When V(Cu)⁰ in AlCu (#123) (32-atom cell) is calculated with DFT (r2SCAN), the N(E) within ~0.4 eV of EF is 0.268 states/eV per atom.

When V(Hf)⁰ (site 2 of 2) in ordered Hf0.6Zr0.4N (#12) (30-atom cell) is calculated with DFT (r2SCAN), the N(E) within ~0.4 eV of EF is 0.231 states/eV per atom.

When TiSSe (#187) is calculated with PBE+D3(BJ), the N(E) within ~0.4 eV of EF is 0.448 states/eV per atom.

When Ga(Li) in LiFeAs (#129) (25% Ga) is calculated with DFT-PBEsol, the N(E) within ~0.4 eV of EF is 0.619 states/eV per atom, the total spin moment per cell is 0.001 μB, the maximum local spin moment is 0.000 μB and the degree of spin polarisation around EF is -2.28 %.

When B(N) (next to 6 Ti) in TiZrCN (#160) (25% B) is calculated with LAK, the N(E) within ~0.4 eV of EF is 0.266 states/eV per atom.

We ran WC on HfZrTiN3 (#156) and found that its N(E) within ~0.4 eV of EF is 0.334 states/eV per atom.

We ran DFT (r2SCAN) on CaTi2S4 (#10) and found that its N(E) within ~0.4 eV of EF is 0.541 states/eV per atom.

When Ge(Si)⁰ (next to 5 Si and 5 W) in W3Ge2Si4 (#42) (27-atom cell) is calculated with DFT (r2SCAN), the N(E) within ~0.4 eV of EF is 0.132 states/eV per atom.

We ran DFT (LDA) on D019 ZrNi3 (#194) and found that its N(E) within ~0.4 eV of EF is 0.362 states/eV per atom.

When Nb(Ta) (next to 6 Te) in TaSeTe (#187) (1 in 8) is calculated with rev-vdW-DF2 (remark: doubtful), the N(E) within ~0.4 eV of EF is 0.764 states/eV per atom.

We ran DFT-PBEsol on Ga(In) in TaInSe2 (#187) (25% Ga) and found that its N(E) within ~0.4 eV of EF is 0.400 states/eV per atom.

We ran PBE+D3(BJ) on WMo2ReS8 (#25) and found that its N(E) within ~0.4 eV of EF is 0.237 states/eV per atom.

We ran DFT-PBEsol on Si(As) in InGaNAs (#25) (under -2% of biaxial strain in the (100) plane (on the ordered crystal's own axes), 12.5% Si) and found that its N(E) within ~0.4 eV of EF is 0.181 states/eV per atom.

We ran DFT-PBEsol on Pd substituting for Li in Au3Li (Pm-3m) (25% Pd) and found that its N(E) within ~0.4 eV of EF is 0.282 states/eV per atom.

We ran revPBE on O(i)⁰ in Ti2CN (#166) (28-atom cell) and found that its N(E) within ~0.4 eV of EF is 0.309 states/eV per atom.

When Nb(W) (site 2 of 2) in TaW2MoP4 (#25) (12.5% Nb) is calculated with DFT-PBE, the N(E) within ~0.4 eV of EF is 0.422 states/eV per atom.

We ran DFT-PBEsol on Ag(Cr)⁰ in AgInCr4Se8 (#216) (28-atom cell) (remark: doubtful) and found that its N(E) within ~0.4 eV of EF is 0.263 states/eV per atom and its degree of spin polarisation around EF is 48.65 %.

When HfMoSe4 (#164) is calculated with PBE+D3(BJ), the N(E) within ~0.4 eV of EF is 0.191 states/eV per atom.

We ran DFT (r2SCAN) on N(i)⁰ in FeNiB2 (#12) (24-atom cell) and found that its N(E) within ~0.4 eV of EF is 0.404 states/eV per atom, its degree of spin polarisation around EF is -11.77 %, its total spin moment per cell is 6.676 μB and its maximum local spin moment is 1.435 μB.

When Bi(Si) (site 1 of 6) in BaLaAuSi3 (#38) (1 in 12) is calculated with DFT-PBE, the N(E) within ~0.4 eV of EF is 0.487 states/eV per atom.

When Bi(Te) in ReTe2 (#205) (12.5% Bi) is calculated with DFT-PBEsol, the N(E) within ~0.4 eV of EF is 0.899 states/eV per atom.

We ran PBE+D3(BJ) on a vanadium substitutional on Ta in TaSe2 (#194) (1 in 8) and found that its N(E) within ~0.4 eV of EF is 0.599 states/eV per atom, its degree of spin polarisation around EF is -0.93 %, its total spin moment per cell is 2.088 μB and its maximum local spin moment is 1.174 μB.

When As substituting for Si (next to 5 Si and 5 W) in TaW3Si8 (Fmmm) (1 in 16) is calculated with DFT-PBEsol, the N(E) within ~0.4 eV of EF is 0.218 states/eV per atom.

When Vac(Ti)⁰ in TiVGe4 (#22) (36-atom cell) is calculated with vdW-DF-cx, the N(E) within ~0.4 eV of EF is 0.464 states/eV per atom.